bare AlN(10-10), surface N atom (bonded to 4 Al; 0.1 Å below the adsorbate-free surface's top heavy atom) beside reacted MoF6 (split into F4Mo (on Al and N) and 2 × F (on Al)), coverage 1.08 per nm² by r2SCAN+rVV10 (remark: other products may be lower) => shortest bond length N-Al 1.87 Å, longest bond length N-Al 1.96 Å